{"formula": "tetragonal silver copper gallium sulfide (AgCu2GaS4)", "sg": "I-42m, No. 121", "xc": "r2SCAN meta-GGA", "E_form [eV/atom]": -0.42}
{"formula": "monoclinic K3GdP2S8", "sg": "P2_1, No. 4", "xc": "r²SCAN+rVV10", "K 3p orbital occupancy per atom": 6.0, "K 3p-band center vs. VBM (occupied states) [eV]": -13.02, "Gd 5d orbital occupancy per atom": 1.8, "Gd 4f orbital occupancy per atom": 7.1, "Gd 4f-band center vs. VBM (occupied states) [eV]": -4.52, "P 3p orbital occupancy per atom": 2.8}
{"formula": "YHfGa6", "sg": "P4/mmm", "xc": "r2SCAN meta-GGA", "remark": "metallic, and in good metals electrons carry most of the heat", "electron thermal conductivity ke at 300 K (WF law) [W m⁻¹ K⁻¹]": 46, "bulk-to-shear modulus ratio": 2.28, "speed of longitudinal sound waves [km/s]": 4.18, "S-wave velocity VS [km/s]": 2.20, "mean sound speed [km/s]": 2.46, "ΘD [K]": 280, "minimum lattice contribution to the thermal conductivity [W m⁻¹ K⁻¹]": 0.70}
{"formula": "hexagonal hafnium titanium arsenide (HfTiAs2)", "sg": "P-6m2, No. 187", "xc": "r2SCAN meta-GGA", "remark": "metallic, and in good metals electrons carry most of the heat", "bulk-to-shear modulus ratio": 1.70, "speed of longitudinal sound waves [km/s]": 5.24, "S-wave velocity VS [km/s]": 3.01, "mean sound speed [km/s]": 3.34, "ΘD [K]": 376, "minimum lattice contribution to the thermal conductivity [W m⁻¹ K⁻¹]": 0.89}
{"formula": "triclinic CuC5N2H5I", "sg": "P-1, No. 2", "xc": "r²SCAN+rVV10", "in-plane me* [m0]": 2.5, "me* (DOS) [m0]": 5.0, "conduction-band effective DOS at 300 K [cm^-3]": 2.8e+20, "CB1–CB2 separation [eV]": 1.10, "mh [m0]": 4.1, "hole eff. mass (in-plane) [m0]": 4.6}
{"formula": "orthorhombic Ba-Mg-Au compound Ba2MgAu", "sg": "Amm2, No. 38", "xc": "r2SCAN meta-GGA", "magnesium electric field gradient (Vzz) [×10²¹ V/m²]": 1.11, "asymmetry parameter of the electric field gradient at Mg": 0.96, "magnitude of e²qQ/h at the Mg site [MHz]": 5.34, "frequency of the uppermost Mg NQR line [MHz]": 1.42}
{"formula": "Fr2RbPdF6", "sg": "I4/mmm", "xc": "HSE06 hybrid DFT", "theoretical smallest direct gap [eV]": 2.93}
{"formula": "orthorhombic LaPoI", "sg": "Pmmn, No. 59", "xc": "r²SCAN+rVV10", "theoretical smallest same-k valence-to-conduction gap with SOC [eV]": 1.38}
{"formula": "triclinic C6H4O2NCl", "sg": "P-1, No. 2", "xc": "HSE06 hybrid DFT", "theoretical energy band gap [eV]": 4.45}
{"formula": "rhombohedral Sc-Rh-Cu compound Sc3Rh4Cu", "sg": "R-3m, No. 166", "xc": "r2SCAN meta-GGA", "average Bader charge of Sc [e]": 1.57, "average Bader charge of Rh [e]": -1.16, "average Bader charge of Cu [e]": -0.05}
{"formula": "orthorhombic potassium copper rhodium fluoride (KCuRhF6)", "sg": "Imma, No. 74", "xc": "r²SCAN+U", "energy above the convex hull [meV atom⁻¹]": 16, "calculated density [g/cm^3]": 3.88}
{"formula": "monoclinic Sn2O(C4O4)·H2O", "sg": "C2/m, No. 12", "xc": "r²SCAN+rVV10", "E_form [eV/atom]": -0.89}